| Crystal | Space group | Case | Method | Result |
|---|---|---|---|---|
| Sn3Te2Se | P-3m1, No. 164 | - | r²SCAN+rVV10 | volume 30 Å³ per atom |
| Ta2MgN3 | P63/mcm, No. 193 | neutral nitrogen-site vacancy, N-rich | r²SCAN | formation energy 4.2 eV |
| MoCa3O6 | P21/c, No. 14 | - | the study of doping limits (r²SCAN, against HSE06's band edges) | p-type doping limit above the valence-band top 1.93 eV; n-type doping limit below the conduction-band bottom -0.23 eV; lower doping limit -0.23 eV |
| CePbN | P4/nmm, No. 129 | - | r²SCAN | bulk modulus 61 GPa |